Calculated properties

According to PBEsol, W on Nb's site in Nb (Im-3m) (remark: this method makes the host too soft in shear; a doubtful electronic state; this method missed its lab check) has a change in formation energy at a hydrostatic volume change of -1.5% of -38 meV, a change in formation energy at a hydrostatic volume change of +1.5% of 39 meV, a change in formation energy at -2% biaxial strain in the (110) plane of -15 meV, a change in formation energy at +2% biaxial strain in the (110) plane of 34 meV, a change in formation energy at -1% strain under uniaxial stress along [100] of -8 meV and a change in formation energy at +1% strain under uniaxial stress along [100] of 8 meV.
At the PBEsol (partly with r2SCAN force constants) + T-matrix and Boltzmann transport level, an interstitial arsenic atom in 4H-SiC (4H polytype, neutral, 1 unpaired electron, averaged over directions) (remark: the same calculation in r2SCAN missed its lab check; leaves out scattering by the defect's spin or reorientation; from a small supercell, whose images affect the defect strongly; rough, as a distortion around the defect is nearly unstable) shows a lattice thermal conductivity at 300 K (1e17 defects/cm³) of 420 W/(m K), a lattice thermal conductivity at 300 K (1e18 defects/cm³) of 382 W/(m K), a lattice thermal conductivity at 300 K (1e19 defects/cm³) of 267 W/(m K) and a lattice thermal conductivity at 300 K (1e20 defects/cm³) of 127 W/(m K).
At the r2SCAN on r2SCAN+rVV10 geometries level, a C atom (bonded to 3 F and C) of intact adsorbed CF3COOH on fluorinated monoclinic HfO2(-111), with 18.3 F per nm² (coverage 0.76 per nm²) (remark: the surface is metastable, as it has a lower form; a bond of the surface opens) shows a Bader charge of C (ground state) of 1.97 e, a Bader charge of C (with the core hole, counting its charge) of 0.95 e and an adsorbate's gain of Bader electrons with the core hole (which overstates the charge transfer) of 0.09.
At the transition-state theory on r2SCAN+rVV10 level, the reaction S-S + HCl → S-Cl + H-S of one molecule with one S-S bond in GeS<sub>2</sub> in non-crystalline form (at one 2.06 Å bond picked as typical, with the attacked S bonded to 1 S and 1 Ge, and the leaving S to 1 S and 1 Ge at an angle of 95° to the bond) (remark: not checked against measurements; a learned potential made the glass; other bonds change too; the highest of 2 saddles; no tunnelling or back reaction) shows a log10 of the prefactor in s⁻¹ (including the zero-point term, 25 °C) of 13.4, a log10 of the rate constant in s⁻¹ (once the molecule is beside the bond, 400 °C) of 1.9, a log10 of the rate per bond in s⁻¹ (in equilibrium with the gas at 1 bar, 400 °C) of -4.0, a log10 of the prefactor in s⁻¹ (including the zero-point term, 400 °C) of 13.0, a log10 of the rate constant in s⁻¹ (once the molecule is beside the bond, 900 °C) of 6.5 and a log10 of the rate per bond in s⁻¹ (in equilibrium with the gas at 1 bar, 900 °C) of 0.5.
According to rev-vdW-DF2, a bilayer of GaSe-type Ga2SSe (S-Ga-Ga-Se from the bottom) on GaS in AbbA BaaB stacking (sites lettered from the bottom, anions in capitals, strained to a common lattice) (remark: not checked against measurements) has an electrostatic potential step (vacuum above minus below) of 250.2 mV, an interlayer shear mode of rigid layers of 14.7 cm-1 and an interlayer breathing mode of rigid layers of 29.6 cm-1.
At the RPBE//rev-vdW-DF2 level, the reaction Ru(acac)2(CO)2* → Ru(acac)2(CO)* + CO* on Al-terminated RuAl(100) precovered with 14.9 Al per nm² (1.61 nm² cell, acac: acetylacetonate) (remark: the program warned about an electronic state; an adsorbed state may be short-lived; the layer is metastable; the reactant is unbound in this method, so this means little) shows an activation barrier from the adsorbed reactant of 0.86 eV.
At the PBEsol level, the band of the symmetric Si-C stretch of CH3 bonded to Si (mixed with the symmetric Si-O stretch of O bonded to two Si; one mode per cell) at the reacting site before the step O-SiMe3* + InMe3 → O-InMe2* + SiMe4 (earlier: SiMe3(NMe2) binds at O-H and loses NMe2 as HNMe2) on α-cristobalite SiO2(101) with 4.9 single silanols per nm² (1.6 nm² cell) (remark: such values missed their lab check in r2SCAN+rVV10; less sure, as it couples to atoms that were held) shows a harmonic wavenumber of 586 cm-1.
At the r2SCAN level, interstitial As in zinc-blende GaAs (F-43m) (net spin 0 μB at charge +1 and 1 μB at charge 0, in a metastable form at charge 0) shows a mass-weighted displacement ΔQ between the charge states (+1/0) of 13.52 amu^½ Å and a largest displacement of an atom between the charge states (+1/0) of 0.76 Å.
At the RPBE//rev-vdW-DF2 level, the reaction Rh(CH2CHCH2)3* + O* → Rh(CH2CHCH2)2* + CH2CHCH2O* on Rh(111) precovered with 5.7 CO per nm² (1.57 nm² cell) (remark: an adsorbed state may be short-lived; the barrier may be too low, as DFT didn't follow the whole path; DFT didn't follow the whole path) shows an activation barrier from the separately adsorbed reactants of 1.56 eV.
At the RPBE-D3//r2SCAN+rVV10 level, RuCp2 adsorbed on GaN(10-10), with one NH2 on each top Ga and one H on each top N (coverage 1.01 per nm², intact) (remark: not checked against measurements) shows an adsorption energy (negative if bound) of -0.61 eV.
According to r2SCAN, an O atom (bonded to 2 In and 2 Ga; 3.71 Å from the defect) at interstitial H (charge -1; as H on metal; nearest metals In at 1.8 Å, In at 3.0 Å, Ga at 3.1 Å, Ga at 3.2 Å and Ga at 3.2 Å) in non-crystalline In–Ga–Zn oxide with [In]:[Ga]:[Zn] = 1:4:1 (remark: not checked against measurements; a learned potential made the glass; usually not the lowest form at this charge; includes a lasting rearrangement of the glass; without the cell's charged background, about 0.2 eV higher per unit of positive charge; with the core hole its sign may differ) has an initial-state O 1s binding-energy shift (relative to its element's mean in the defect-free film) of 0.37 eV and an initial-state O 1s binding-energy shift (relative to the same atom without the defect) of 0.07 eV.
At the r2SCAN+rVV10 level, O<sub>3</sub>/α-Al<sub>2</sub>O<sub>3</sub>(1-102), hydroxylated (terminal OH: 4.1 nm⁻², bridging OH: 4.1 nm⁻²) (coverage 0.82 per nm², intact) (remark: not checked against measurements) shows an adsorption energy (negative if bound) of -1.06 eV.